Relaxed structures from a DFT study of the step Zr-O-H* + Hf(NMe2)4 → Zr-O-Hf(NMe2)3* + HNMe2 (earlier: ZrCl4 binds at O-H and loses Cl as HCl, then H2O replaces the grafted group's Cl with OH, releasing HCl (three times)) on α-cristobalite SiO2(101) with 4.9 single silanols per nm²

They can include metastable forms, forms that only their symmetry keeps from distorting, and reference structures, such as a clean host or a free molecule. Many lattices were held, and may come from another functional. Learned potentials proposed many of the starting structures, and made any amorphous part.

A slab (6 C, 35 H, 1 Hf, 3 N, 67 O, 32 Si and 1 Zr atoms), relaxed in r2SCAN+rVV10 with the first 40 atoms held:
145
Lattice="12.8567 0 0 -2.0524 12.6918 0 0 0 25" pbc="T T F"
H 7.08 2.814 4.75
H 3.353 5.987 4.75
H -0.375 9.16 4.75
H 8.755 12.333 4.75
H 1.73 0.184 5.224
H 10.859 3.357 5.224
H 7.132 6.53 5.224
H 3.405 9.703 5.224
O 5.86 1.102 6.082
Si 6.589 2.542 6.105
O 2.133 4.275 6.082
Si 2.862 5.715 6.105
O 11.262 7.448 6.082
Si -0.866 8.888 6.105
O 7.535 10.621 6.082
Si 8.264 12.061 6.105
O 9.267 0.518 6.524
O 5.539 3.691 6.524
O 1.812 6.864 6.524
O 10.941 10.037 6.524
Si 2.254 0.295 6.593
O 0 2.816 6.648
Si 11.383 3.467 6.593
O 9.129 5.989 6.648
Si 7.656 6.64 6.593
O 5.402 9.162 6.648
Si 3.929 9.813 6.593
O 1.675 12.335 6.648
O 2.383 1.84 7.04
O 11.512 5.013 7.04
O 7.785 8.186 7.04
O 4.058 11.358 7.04
Si 5.232 0.017 7.095
Si 1.505 3.19 7.095
Si 10.634 6.363 7.095
Si 6.907 9.536 7.095
O 7.806 2.577 7.164
O 4.078 5.75 7.164
O 0.351 8.923 7.164
O 9.481 12.096 7.164
Si 9.108 1.721 7.6
O 10.409 2.677 7.617
Si 5.376 4.894 7.606
O 6.683 5.845 7.615
Si 1.646 8.062 7.598
O 2.952 9.017 7.618
Si 10.782 11.238 7.602
O -0.773 12.194 7.616
O 5.24 0.669 8.575
O 1.561 3.835 8.567
O 10.645 6.999 8.581
O 6.931 10.15 8.588
O 8.937 1.136 9.1
O 5.175 4.334 9.108
O 1.405 7.457 9.074
O 10.594 10.669 9.102
O 0.121 2.136 9.949
Si 4.59 0.396 10.025
Si 0.89 3.561 10
O 9.216 5.351 10.035
Si 10.01 6.762 10.045
Si 6.307 9.88 10.049
O 1.809 11.644 9.979
O 5.525 8.471 10.053
O -0.154 4.749 10.321
O 3.561 1.568 10.431
O 9.014 7.978 10.412
O 5.284 11.097 10.387
Si 9.447 1.362 10.622
Si 5.675 4.518 10.639
Si 1.95 7.623 10.587
Si -1.735 10.866 10.622
O 3.416 6.975 10.723
O 7.146 3.878 10.824
O -0.27 10.223 10.82
O 10.915 0.745 10.873
O 9.543 2.924 11
O 2.091 9.185 10.974
O -1.603 12.431 11.01
O 5.788 0.428 11.125
Si 12.468 1.113 11.105
O 2.034 3.579 11.141
Si 8.674 4.284 11.133
O 5.784 6.064 11.089
O 11.195 6.749 11.148
Si 1.282 10.578 11.093
Si 4.913 7.437 11.159
O 7.475 9.941 11.165
Si 5.074 12.286 11.446
Si 3.355 2.735 11.55
Si -0.355 5.859 11.484
O 8.399 0.566 11.578
O 4.651 3.698 11.589
O 0.925 6.846 11.576
Si 8.817 9.114 11.558
O 10.086 10.114 11.604
O 1.574 11.216 12.541
O -0.164 1.826 12.559
O 8.785 4.897 12.631
O 4.993 8.167 12.584
H 0.743 1.797 12.901
H -0.442 4.159 12.932
O -0.651 5.103 12.897
O 4.722 11.617 12.926
O 2.999 2.126 13.005
H 9.666 5.12 12.954
O 8.681 8.484 13.042
H 7.891 7.961 13.215
H 5.114 10.759 13.166
H 4.024 5.46 13.419
H 4.452 7.82 13.415
H 3.688 1.706 13.564
H 2.364 6.039 13.664
H -0.783 7.524 13.877
H -0.197 9.184 13.918
Zr 2.726 11.516 14.117
C 3.324 5.877 14.159
C -0.398 8.307 14.542
O 4.83 0.773 14.565
H 5.843 6.444 14.656
N 3.833 7.128 14.712
O 3.802 10.074 14.797
H 3.187 5.104 14.932
H 5.36 1.373 15.092
H 0.378 5.798 15.145
N 0.793 7.878 15.24
H -1.22 8.553 15.236
C 5.124 6.895 15.36
O 1.436 10.603 15.438
H 0.476 10.582 15.458
Hf 2.636 8.647 15.634
H 5.557 7.839 15.706
C 0.614 6.583 15.875
H 5.039 6.22 16.225
H 1.532 6.274 16.398
H -0.194 6.604 16.624
H 4.886 9.542 17.294
N 3.054 8.548 17.615
C 4.302 9.102 18.109
H 1.286 7.654 18.32
H 4.926 8.334 18.593
C 2.243 8.025 18.693
H 4.121 9.895 18.852
H 2.746 7.198 19.219
H 2.028 8.803 19.442

A slab (6 C, 35 H, 1 Hf, 3 N, 67 O, 32 Si and 1 Zr atoms), relaxed in rev-vdW-DF2 with the first 40 atoms held:
145
Lattice="12.8567 0 0 -2.0524 12.6918 0 0 0 25" pbc="T T F"
H 7.08 2.814 4.75
H 3.353 5.987 4.75
H -0.375 9.16 4.75
H 8.755 12.333 4.75
H 1.73 0.184 5.224
H 10.859 3.357 5.224
H 7.132 6.53 5.224
H 3.405 9.703 5.224
O 5.86 1.102 6.082
Si 6.589 2.542 6.105
O 2.133 4.275 6.082
Si 2.862 5.715 6.105
O 11.262 7.448 6.082
Si -0.866 8.888 6.105
O 7.535 10.621 6.082
Si 8.264 12.061 6.105
O 9.267 0.518 6.524
O 5.539 3.691 6.524
O 1.812 6.864 6.524
O 10.941 10.037 6.524
Si 2.254 0.295 6.593
O 0 2.816 6.648
Si 11.383 3.467 6.593
O 9.129 5.989 6.648
Si 7.656 6.64 6.593
O 5.402 9.162 6.648
Si 3.929 9.813 6.593
O 1.675 12.335 6.648
O 2.383 1.84 7.04
O 11.512 5.013 7.04
O 7.785 8.186 7.04
O 4.058 11.358 7.04
Si 5.232 0.017 7.095
Si 1.505 3.19 7.095
Si 10.634 6.363 7.095
Si 6.907 9.536 7.095
O 7.806 2.577 7.164
O 4.078 5.75 7.164
O 0.351 8.923 7.164
O 9.481 12.096 7.164
Si 9.109 1.716 7.621
O 10.418 2.678 7.648
Si 5.378 4.889 7.628
O 6.692 5.847 7.647
Si 1.648 8.057 7.621
O 2.961 9.019 7.65
Si 10.783 11.234 7.624
O -0.763 12.195 7.648
O 5.238 0.677 8.589
O 1.565 3.848 8.577
O 10.639 7.011 8.592
O 6.934 10.16 8.599
O 8.927 1.114 9.126
O 5.165 4.313 9.136
O 1.398 7.441 9.105
O 10.578 10.654 9.132
Si 4.576 0.402 10.046
O 0.122 2.124 9.967
Si 0.88 3.57 10.015
O 1.806 11.629 10.005
O 9.21 5.346 10.062
Si 9.995 6.776 10.066
O 5.521 8.463 10.08
Si 6.294 9.89 10.066
O -0.19 4.755 10.326
O 3.522 1.572 10.446
O 8.979 7.992 10.433
O 5.245 11.108 10.388
Si 1.962 7.598 10.629
Si 9.461 1.34 10.654
Si 5.688 4.495 10.675
Si -1.729 10.845 10.66
O 3.431 6.925 10.765
O -0.265 10.163 10.846
O 10.93 0.69 10.903
O 7.159 3.822 10.853
O 9.595 2.911 11.03
O 2.132 9.168 11.026
Si 12.486 1.097 11.143
O 5.831 6.05 11.128
Si 1.289 10.557 11.133
O -1.554 12.417 11.053
O 5.772 0.459 11.168
O 2.021 3.616 11.176
Si 8.689 4.263 11.173
O 11.185 6.787 11.184
Si 4.931 7.419 11.209
O 7.455 9.983 11.206
Si -0.378 5.856 11.517
Si 5.056 12.289 11.478
O 8.402 0.559 11.632
Si 3.334 2.739 11.588
O 4.655 3.688 11.648
O 0.93 6.826 11.636
Si 8.791 9.123 11.605
O 10.085 10.11 11.668
O -0.156 1.826 12.607
O 5.013 8.146 12.649
O 1.56 11.208 12.594
O 8.792 4.868 12.688
O -0.709 5.077 12.928
H 0.762 1.794 12.954
O 2.951 2.121 13.049
H -0.488 4.124 12.955
H 9.687 5.074 13.019
O 4.695 11.597 12.962
O 8.629 8.483 13.097
H 5.097 10.728 13.193
H 7.79 8.019 13.27
H 4.07 5.39 13.549
H 4.468 7.78 13.502
H 3.647 1.695 13.617
H 2.4 6.011 13.722
H -0.808 7.497 13.95
H -0.202 9.164 13.987
Zr 2.705 11.51 14.181
C 3.348 5.847 14.257
O 4.799 0.779 14.617
C -0.409 8.283 14.617
H 5.876 6.39 14.784
N 3.867 7.112 14.786
O 3.79 10.07 14.87
H 3.172 5.096 15.056
H 5.331 1.387 15.152
H 0.339 5.756 15.22
N 0.784 7.841 15.316
H -1.234 8.538 15.32
C 5.147 6.875 15.467
H 0.445 10.591 15.539
O 1.415 10.599 15.512
Hf 2.63 8.628 15.708
H 5.592 7.827 15.801
C 0.587 6.545 15.956
H 5.033 6.217 16.354
H 1.506 6.222 16.485
H -0.23 6.579 16.708
H 4.875 9.55 17.378
N 3.046 8.529 17.698
C 4.285 9.109 18.198
H 1.278 7.604 18.401
H 4.919 8.35 18.702
C 2.233 8 18.779
H 4.084 9.914 18.936
H 2.752 7.182 19.322
H 1.997 8.788 19.525

A slab (6 C, 35 H, 1 Hf, 3 N, 67 O, 32 Si and 1 Zr atoms), relaxed in PBEsol with the first 40 atoms held:
145
Lattice="12.8567 0 0 -2.0524 12.6918 0 0 0 25" pbc="T T F"
H 7.08 2.814 4.75
H 3.353 5.987 4.75
H -0.375 9.16 4.75
H 8.755 12.333 4.75
H 1.73 0.184 5.224
H 10.859 3.357 5.224
H 7.132 6.53 5.224
H 3.405 9.703 5.224
O 5.86 1.102 6.082
Si 6.589 2.542 6.105
O 2.133 4.275 6.082
Si 2.862 5.715 6.105
O 11.262 7.448 6.082
Si -0.866 8.888 6.105
O 7.535 10.621 6.082
Si 8.264 12.061 6.105
O 9.267 0.518 6.524
O 5.539 3.691 6.524
O 1.812 6.864 6.524
O 10.941 10.037 6.524
Si 2.254 0.295 6.593
O 0 2.816 6.648
Si 11.383 3.467 6.593
O 9.129 5.989 6.648
Si 7.656 6.64 6.593
O 5.402 9.162 6.648
Si 3.929 9.813 6.593
O 1.675 12.335 6.648
O 2.383 1.84 7.04
O 11.512 5.013 7.04
O 7.785 8.186 7.04
O 4.058 11.358 7.04
Si 5.232 0.017 7.095
Si 1.505 3.19 7.095
Si 10.634 6.363 7.095
Si 6.907 9.536 7.095
O 7.806 2.577 7.164
O 4.078 5.75 7.164
O 0.351 8.923 7.164
O 9.481 12.096 7.164
Si 9.112 1.719 7.621
O 10.417 2.68 7.634
Si 5.38 4.89 7.621
O 6.687 5.849 7.636
Si 1.648 8.061 7.609
O 2.959 9.016 7.64
Si 10.784 11.238 7.617
O -0.764 12.193 7.636
O 5.237 0.671 8.581
O 1.567 3.848 8.573
O 10.68 7.007 8.583
O 6.89 10.117 8.62
O 8.962 1.164 9.145
O 5.192 4.317 9.133
O 1.388 7.453 9.092
O 10.576 10.686 9.13
O 0.145 2.13 9.97
Si 0.902 3.569 10.016
O 9.172 5.365 9.984
Si 10.003 6.764 10.031
Si 4.616 0.419 10.056
Si 6.299 9.934 10.126
O 1.817 11.663 10.052
O 5.438 8.557 10.211
O -0.165 4.752 10.334
O 3.566 1.6 10.436
O 9.01 7.994 10.372
O 5.335 11.195 10.476
Si 1.925 7.628 10.613
Si 9.461 1.409 10.682
Si 5.675 4.52 10.677
Si -1.749 10.877 10.659
O 3.387 6.954 10.77
O -0.281 10.21 10.833
O 7.152 3.891 10.923
O 10.933 0.788 10.967
O 9.59 2.987 11.047
O 2.095 9.191 11.01
O 5.812 0.5 11.148
O 5.805 6.084 11.086
Si 1.265 10.584 11.143
O -1.591 12.438 11.079
Si 12.499 1.142 11.172
O 2.047 3.631 11.164
Si 8.69 4.333 11.152
O 11.157 6.734 11.18
Si 4.882 7.415 11.231
O 7.5 9.945 11.22
Si -0.381 5.849 11.513
Si 3.348 2.741 11.583
O 0.892 6.862 11.625
Si 8.831 9.081 11.578
Si 5.089 12.351 11.598
O 8.412 0.67 11.674
O 4.642 3.73 11.657
O 10.083 10.115 11.657
O -0.069 1.887 12.611
O 8.89 5.044 12.622
O 1.521 11.172 12.634
O 4.957 7.859 12.79
H 0.879 1.867 12.89
H -0.454 4.129 12.943
O -0.686 5.082 12.934
H 9.825 5.081 12.916
O 2.938 2.123 13.03
H 8.496 7.387 12.988
O 8.716 8.338 13.022
O 4.747 11.74 13.058
H 4.362 8.589 13.185
H 3.558 1.506 13.55
H 2.115 6.633 13.785
Zr 2.999 11.371 13.906
H 2.943 5.063 14.025
O 3.442 9.399 14.16
H 4.384 6.962 14.344
O 4.517 0.58 14.472
C 2.613 5.992 14.53
H 0.562 8.793 14.716
H 4.935 1.185 15.104
N 3.753 6.703 15.135
H 1.882 5.734 15.314
H -0.226 7.33 15.362
H 4.781 4.879 15.539
C 0.218 8.308 15.65
C 4.49 5.819 16.046
Hf 3.139 8.784 16.006
H 5.905 9.925 16.005
O 2.725 10.896 15.988
H -0.599 8.936 16.065
H 5.393 6.33 16.416
N 1.307 8.152 16.598
H 2.277 11.485 16.613
H 3.854 5.562 16.91
C 5.922 9.49 17.021
H 6.784 8.79 17.06
N 4.674 8.826 17.33
H 0.451 6.514 17.643
H 6.136 10.314 17.736
C 0.867 7.53 17.821
H 0.067 8.122 18.318
H 1.698 7.427 18.544
C 4.686 8.227 18.641
H 5.49 7.463 18.742
H 3.727 7.722 18.864
H 4.855 8.982 19.441
